Relaxed structures from a DFT study of the aqueous cleavage of the B-O bond of BF2-OSi(OH)3 (a cluster model of borosilicate glass) by HO2⁻ (keeping its O-O bond); 3 further explicit waters

They can include metastable forms and fragments. Learned potentials proposed many of the starting structures.

The reactants' complex (1 B, 2 F, 10 H, 9 O and 1 Si atoms, charge -1, singlet), relaxed in B3LYP-D4 in a continuum of water:
23
pbc="F F F"
O -0.511 2.13 0.833
Si 0.134 1.508 -0.547
O 0.105 2.672 -1.709
O -0.502 0.107 -0.93
O 1.794 1.377 -0.333
B 2.612 0.874 0.586
F 3.936 0.839 0.381
F 2.196 0.386 1.764
O -2.397 -0.61 0.715
O -1.828 -0.049 1.92
O 0.938 -1.997 -0.164
O -1.142 -0.542 -3.441
O -0.04 -1.978 2.373
H -0.985 1.457 1.376
H -0.761 2.936 -2.053
H -1.706 -0.354 0.017
H -1.153 -0.745 2.182
H -0.914 -0.274 -2.507
H 0.676 -2.769 -0.687
H -1.899 0.013 -3.678
H 0.683 -1.702 2.956
H 0.367 -2.044 1.469
H 0.397 -1.235 -0.523

The products' complex (1 B, 2 F, 10 H, 9 O and 1 Si atoms, charge -1, singlet), relaxed in B3LYP-D4 in a continuum of water:
23
pbc="F F F"
O -3.442 1.496 -1.362
Si -2.073 0.82 -0.762
O -0.798 1.604 -1.419
O -2.071 0.95 0.87
O -2.17 -0.74 -1.231
B 2.107 -0.589 -0.677
F 3.515 -0.733 -0.72
F 1.531 -1.228 -1.803
O 1.709 0.829 -0.863
O 2.277 1.681 0.154
O -0.813 -2.453 0.329
O 0.383 0.832 1.975
O 1.582 -1.133 0.569
H -3.54 2.458 -1.305
H 0.121 1.303 -1.195
H -1.196 0.926 1.337
H 1.624 1.599 0.892
H -1.692 -1.414 -0.677
H -0.641 -3.299 -0.112
H 0.516 0.842 2.935
H 0.779 -0.013 1.644
H 0.074 -2.023 0.413
H 2.218 -1.715 1.009

An intermediate (1 B, 2 F, 10 H, 9 O and 1 Si atoms, charge -1, singlet), relaxed in B3LYP-D4 in a continuum of water:
23
pbc="F F F"
O -0.357 1.963 0.934
Si 0.35 0.695 1.667
O 0.543 1.211 3.214
O -0.606 -0.647 1.626
O 1.795 0.28 1.067
B 2.268 -0.371 -0.125
F 3.534 -0.959 0.137
F 2.402 0.538 -1.209
O 1.025 -2.396 0.335
O 1.333 -1.4 -0.666
O -2.761 -0.671 0.063
O -0.731 1.966 -1.714
O -0.928 -0.741 -1.961
H -0.472 1.965 -0.056
H 0.966 0.61 3.844
H 0.344 -1.925 0.881
H -0.085 -1.03 -1.521
H -3.222 0.181 0.021
H -1.468 -0.611 1.123
H 0.064 2.275 -2.174
H -0.795 1.002 -1.929
H -2.215 -0.709 -0.759
H -0.984 -1.227 -2.797

An intermediate (1 B, 2 F, 10 H, 9 O and 1 Si atoms, charge -1, singlet), relaxed in B3LYP-D4 in a continuum of water:
23
pbc="F F F"
O -0.307 2.128 -0.406
Si -0.933 1.485 0.964
O -2.143 0.426 0.654
O -1.601 2.774 1.732
O 0.233 0.829 1.87
B 0.863 -0.442 2.087
F 2.096 -0.247 2.785
F 0.047 -1.284 2.912
O -0.748 -2.49 -0.563
O -1.623 -1.512 -1.157
O 1.686 0.48 -1.282
O 1.133 -1.123 0.807
O -0.053 -0.589 -3.096
H 0.467 1.649 -0.788
H -1.965 -0.297 0
H -2.145 2.606 2.516
H -1.084 -1.158 -1.927
H 1.63 -0.142 -0.508
H 2.617 0.73 -1.372
H 1.755 -1.856 0.932
H -0.112 -1.938 -0.025
H 0.65 -0.165 -2.546
H -0.462 0.138 -3.59

An intermediate (1 B, 2 F, 10 H, 9 O and 1 Si atoms, charge -1, singlet), relaxed in B3LYP-D4 in a continuum of water:
23
pbc="F F F"
O 2.102 0.245 0.524
Si 0.95 1.115 -0.238
O -0.155 1.821 0.638
O 1.798 2.063 -1.275
O 0.159 -0.069 -1.235
B -0.877 0.223 -2.312
F -1.755 -0.868 -2.322
F -0.228 0.351 -3.548
O -2.274 1.465 -0.833
O -1.513 1.502 -2.067
O 0.821 -1.559 2.162
O -1.027 0.336 2.674
O 0.22 -2.429 -0.341
H 1.79 -0.415 1.188
H -1.545 1.669 -0.158
H 1.349 2.842 -1.634
H 0.443 -2.294 0.615
H 1.164 -2.021 2.941
H 0.096 -0.954 2.478
H -1.928 0.059 2.449
H -0.738 0.928 1.918
H 0.954 -2.944 -0.711
H 0.194 -1.064 -0.914

A reactant or product on its own (1 B, 2 F, 1 H and 2 O atoms, singlet), relaxed in B3LYP-D4 in a continuum of water:
6
pbc="F F F"
O -0.51 0.264 -1.36
O 0.56 -0.113 -0.478
B 0.13 -0.314 0.799
F 1.047 -0.715 1.671
F -1.12 -0.141 1.197
H -0.106 1.019 -1.828
